First-principles data

We ran r2SCAN on Rh$_{6}$Al$_{2}$B (space group Fm$\bar{3}$m, no. 225) and found that its Fermi-level density of states is 0.62 per eV per atom.
We ran r2SCAN+rVV10 on Pt$_{2}$SbTe$_{2}$ (space group P6$_{3}$/mmc, no. 194) and found that its Fermi-level density of states is 0.34 per eV per atom.
We ran r2SCAN on La4MgIn12 (space group Im-3m) and found that its Fermi-level density of states is 0.62 per eV per atom.
We ran r2SCAN+rVV10 on CaNi (space group P6$_{3}$/mmc, no. 194) and found that its Fermi-level density of states is 0.67 per eV per atom.
We ran r2SCAN on Mn$_{3}$Fe (space group Amm2, no. 38) and found that its Fermi-level density of states is 0.96 per eV per atom.
We ran r2SCAN on Ba$_{2}$Ir$_{5}$B$_{4}$ (space group Fmmm, no. 69) and found that its Fermi-level density of states is 0.36 per eV per atom.
When LiRh$_{2}$Be$_{2}$ (space group P4/mbm, no. 127) is calculated with r2SCAN, the Fermi-level density of states is 0.30 per eV per atom.
When Ca2Pd5InAl2 (space group P4/mbm) is calculated with r2SCAN, the Fermi-level density of states is 0.36 per eV per atom.